{"formula": "HfSSe", "sg": "P3m1, no. 156", "case": "two-dimensional (2D) nanosheet, 2L", "xc": "GGA-PBEsol", "remark": "doubtful", "E_vac − E_CBM [eV]": 5.32}
{"formula": "Na2LiRh3O6", "sg": "C2/m, no. 12", "case": "(010) facet, film thickness 9.4 Å", "xc": "r²SCAN+D3(BJ)-ATM", "E_vac − E_CBM [eV]": 3.45}
{"formula": "ZrPI", "sg": "P3m1, no. 156", "case": "two-dimensional (2D) nanosheet, 2L", "xc": "LDA", "remark": "doubtful", "E_vac − E_CBM [eV]": 5.97}
{"formula": "InAlO3", "sg": "R3m, no. 160", "case": "(11-20) facet, film thickness 11.5 Å", "xc": "HSEsol", "E_vac − E_CBM [eV]": 4.50}
{"formula": "HfMoO5", "sg": "Cm, no. 8", "case": "(010) facet, film thickness 3.8 Å", "xc": "HSE06@PBE", "E_vac − E_CBM [eV]": 3.67}
{"formula": "CdV2O6", "sg": "C2/m, no. 12", "case": "(010) facet, film thickness 7.2 Å", "xc": "PBE+D2", "E_vac − E_CBM [eV]": 4.63}
{"formula": "In3AlGaP5", "sg": "Cm, no. 8", "case": "(010) facet, film thickness 4.0 Å", "xc": "AM05", "E_vac − E_CBM [eV]": 3.49}
{"formula": "Mg2SnSiN4", "sg": "I-4, no. 82", "case": "(100) facet, film thickness 9.4 Å", "xc": "GGA-PBEsol", "E_vac − E_CBM [eV]": 5.07}
{"formula": "MoSSe", "case": "two-dimensional (2D) nanosheet", "xc": "GGA-PBEsol", "remark": "doubtful", "E_vac − E_CBM [eV]": 4.37}
{"formula": "InN", "case": "(11-20) film, about 7 Å thick, with Ga for the outermost In", "xc": "r²SCAN", "E_vac − E_CBM [eV]": 4.69}
{"formula": "SnGeO4", "sg": "P-421m", "case": "(100) surface, 7.0 Å film", "xc": "PBE+D3(BJ)", "E_vac − E_CBM [eV]": 6.32}
{"formula": "YOI", "sg": "P4/nmm", "case": "sheet, 3 layers", "xc": "HSE06@PBE", "E_vac − E_CBM [eV]": 2.26}
{"formula": "GeS2", "sg": "P42/nmc, no. 137", "case": "two-dimensional (2D) nanosheet, 2L", "xc": "LDA", "E_vac − E_CBM [eV]": 4.11}
{"formula": "InGaAs2", "sg": "Cm, no. 8", "case": "(010) facet, film thickness 8.4 Å", "xc": "GGA-PBE", "E_vac − E_CBM [eV]": 4.00}
{"formula": "B2NP", "sg": "R3m, no. 160", "case": "(11-20) facet, film thickness 5.8 Å", "xc": "GGA-PBE", "E_vac − E_CBM [eV]": 4.20}
{"formula": "SnSi3H", "case": "sheet", "xc": "HSE03", "E_vac − E_CBM [eV]": 3.64}